First-principles data

1. diamond cubic Si (Fd-3m), Zn on Si's site, charge 0, spin 1, about C3v symmetry, nucleus: Si with 4 Si at 2.33 to 2.36 Å, 3.95 Å from the atom with the most spin, mean of 3 alike: PBEsol on HSE06 geometries (remark: the ground state is unsure; sensitive to the k-mesh) net spin on the atom (in its Voronoi cell) 0.013 electrons
2. 4H-silicon carbide (P6_3mc), Ni_i defect, 4H polytype, charge +1, spin 1/2, about Cs symmetry, nucleus: C with 4 Si at 1.85 to 2.06 Å and 1 Ni at 1.90 Å, 1.9 Å from the atom with the most spin: r2SCAN on HSE06 geometries net spin on the atom (in its Voronoi cell) 0.162 electrons
3. monoclinic HfO2 (P21/c), interstitial H next to interstitial N, charge +1, spin 1/2, about C1 symmetry, nucleus: Hf with 7 O at 2.03 to 2.30 Å and 1 N at 2.86 Å, 2.86 Å from the atom with the most spin: DD-PBE0 on HSE06 geometries (remark: this charge is never the stable one) net spin on the atom (in its Voronoi cell) 0.004 electrons
4. α-quartz silica (P3_221), C_Si–Ga_Si center, charge 0, spin 1/2, about C1 symmetry, nucleus: Si with 4 O at 1.61 to 1.62 Å, 3.52 Å from the atom with the most spin: HSE06 net spin on the atom (in its Voronoi cell) 0.000 electrons
5. hexagonal lanthanum oxide (P-3m1), F_O defect, charge 0, spin 1/2, on the O site with 6 La at a mean 2.73 Å, about C3v symmetry, nucleus: La with 7 O at 2.31 to 2.76 Å, 3.97 Å from the atom with the most spin, mean of 3 alike: r2SCAN on HSE06 geometries (remark: this charge is never the stable one; the defect's images may have set the spin's place) net spin on the atom (in its Voronoi cell) 0.007 electrons
6. sinoite (disilicon dinitride oxide), V_O–V_O center, charge +1, spin 1/2, about Cs symmetry, nucleus: Si with 1 O at 1.63 Å and 3 N at 1.72 to 1.75 Å, 2.99 Å from the atom with the most spin, mean of 2 alike: DD-PBE0 on HSE06 geometries (remark: this charge is never the stable one) net spin on the atom (in its Voronoi cell) 0.004 electrons
7. zincblende gallium arsenide (F-43m), N_As–V_As center, charge 0, spin 1/2, about C1 symmetry, nucleus: Ga with 4 As at 2.45 to 2.46 Å, 4.08 Å from the atom with the most spin: HSE06 (remark: this charge is never the stable one) net spin on the atom (in its Voronoi cell) 0.021 electrons, net s spin on the atom (in its PAW sphere) 0.005 electrons, net p spin on the atom (in its PAW sphere) 0.009 electrons, net d spin on the atom (in its PAW sphere) 0.003 electrons
8. HfZrO4 (Pc), F on O's site next to interstitial H, polar orthorhombic phase, Hf and Zr in alternate (001) planes, charge +1, spin 1/2, on the O site with 1 Hf and 2 Zr at a mean 2.11 Å, about C1 symmetry, nucleus: Zr with 7 O at 2.07 to 2.21 Å, 3.34 Å from the atom with the most spin: r2SCAN on HSE06 geometries (remark: this charge is never the stable one) net spin on the atom (in its Voronoi cell) 0.092 electrons
9. zincblende gallium phosphide (F-43m), V_P defect, charge +2, spin 1/2, about C3v symmetry, nucleus: Ga with 3 P at 2.31 Å, 4.32 Å from the atom with the most spin: PBEsol on HSE06 geometries (remark: this charge is never the stable one) net spin on the atom (in its Voronoi cell) 0.135 electrons
10. beta-silicon nitride, C_Si–O_N center, charge -2, spin 1/2, on the N site with 3 Si at a mean 1.74 Å, about C1 symmetry, nucleus: Si with 4 N at 1.72 to 1.74 Å, 2.51 Å from the atom with the most spin: DD-PBE0 on HSE06 geometries net spin on the atom (in its Voronoi cell) 0.007 electrons
11. zincblende Si0.5Ge0.5, C_i defect, an ordered alloy, charge -1, spin 1/2, about Cs symmetry, nucleus: Ge with 1 C at 1.88 Å and 2 Si at 2.32 Å, with the most spin: HSE06 net spin on the atom (in its Voronoi cell) 0.431 electrons, net s spin on the atom (in its PAW sphere) 0.019 electrons, net p spin on the atom (in its PAW sphere) 0.205 electrons, net d spin on the atom (in its PAW sphere) 0.001 electrons